First-principles data

corundum (Al2O3), palladium at the aluminum position (PdAl), charge -2, spin 1/2, about C1 symmetry, nucleus: O with 3 Al at 1.77 to 1.86 Å and 1 Pd at 2.10 Å, 2.1 Å from the atom with the most spin by r2SCAN on HSE06 geometries => net spin within the atom's Voronoi cell 0.033 electrons
gaseous Ni(dmae)2⁺, doublet, cation of: bis(2-dimethylaminoethoxo)nickel by ωB97X-D3(BJ) => Ni–O distance (center to ligand) 1.746 Å, Ni–N distance (center to ligand) 1.940 Å, bond angle ∠(N–Ni–N) 179 deg, minimum N-Ni-O angle 89 deg, largest nitrogen–nickel–oxygen bond angle 91 deg, bond angle ∠(O–Ni–O) 173 deg